First-principles data

PET-OMat-S (machine-learned potential) gives Fe2Pd3Ni (space group C2/m) an energy of formation of -0.06 eV per atom. r2SCAN gives orthorhombic BaPbTi2O6 (space group Pmm2) a density of 6.862 g/cm³, a mean distance to the nearest neighbour of 2.030 Å, a lattice constant a of 3.929 Å, a lattice constant b of 7.846 Å, a lattice constant c of 4.210 Å and a mean distance from the Ba site to its 8 nearest neighbours of 2.784 Å. r2SCAN predicts that tetragonal CdY2Ag (space group P4/mmm) ((001) biaxial strain, ε = -1.2%) has a lattice constant a of 3.620 Å, a lattice constant c of 7.573 Å, a density of 6.661 g/cm³, a mean distance to the nearest neighbour of 3.158 Å, a shortest distance from Ag to its first shell of neighbours of 3.131 Å and a longest distance from Ag to its first shell of neighbours of 3.131 Å. DD-r²SCANH predicts that trigonal ordered Ga0.5Al0.5Te0.5S0.5 (space group P3m1) has a calculated smallest direct gap of 1.958 eV. PBEsol on HSE06 bands + spin-orbit coupling predicts that tetragonal ordered Cs0.5Rb0.5LiS (space group P4mm) has an electron mobility at 300 K (mean over directions) of 58.74 cm²/(V s), an electron mobility at 300 K (in the basal plane) of 59.40 cm²/(V s) and an electron mobility at 300 K (along c) of 57.43 cm²/(V s). WC gives SrMn2C2 (space group I4/mmm) a net moment of 0.65 μB per atom. AM05 predicts that triclinic Sb2OSeS (space group P1) (remark: doubtful: the cells may differ in a second way, such as a distortion that only some of them made, so their differences needn't come from the stated change) has a volume of 24.1 Å³ per atom. PET-MAD-S 1.6 (machine-learned potential) predicts that cubic Ti3Cu (space group Pm-3n) has an energy of formation of -0.02 eV per atom. PBEsol predicts that CaCu2Au3 (space group P6/mmm) has a lowest optical phonon at the zone centre (negative if imaginary) of 45.07 cm⁻¹. HSE06 predicts that orthorhombic Mg2GaSbN4 (space group Pmn2_1) has a calculated band gap of 2.68 eV. HSE06 predicts that tetragonal TiTa2Cr (space group P4/mmm) has a density of states within about 0.2 eV of the Fermi level of 0.990 states/eV per atom and a mean Fermi velocity of 3.966 10⁵ m/s. PBEsol gives orthorhombic CaMgSeS (space group Amm2) ([010] axis strained uniaxially by -3.6%) an energy relative to the unstrained cell of 6.246 meV/atom and a uniaxial stress, positive in tension of -2.421 GPa. EAM (force field) predicts that cubic ZrAgCu4 (space group F-43m) (remark: without LO-TO splitting) has a top optical phonon of 357 cm⁻¹. rVV10 gives monoclinic BiSbTe5 (space group Cm) ([010] axis strained uniaxially by -3%) a volume of 37.0 Å³ per atom. PBEsol predicts that Ag2UO4 (space group I4/mmm) has a volume of 15.0 Å³ per atom. r²SCAN+D3(BJ)-ATM gives SrIr2Zn (space group R-3m) a density of states within about 0.2 eV of the Fermi level of 0.743 states/eV per atom and a mean Fermi velocity of 2.779 10⁵ m/s.